formula; system; theory; remark; result
amorphous GaZnO_x (Ga/Zn = 1/2); "O atom (bonded to 1 Ga and 2 Zn; 3.46 Å from the defect) at interstitial H (charge +1; as a hydroxyl; nearest metals Zn at 2.5 Å, Zn at 2.7 Å, Zn at 2.8 Å, Ga at 2.8 Å and Ga at 3.1 Å)"; HSE06 on r²SCAN geometries; "such values missed their lab check; a learned potential made the glass; includes a lasting rearrangement of the glass"; C_Q (e²qQ/h) of ¹⁷O 3.22 MHz
gas-phase reaction BH3 + H2S → BH2(SH) + H2; -; ωB97M(2)//PBE0-D3(BJ); not checked against measurements; ΔH_rxn at 298 K -88.1 kJ mol⁻¹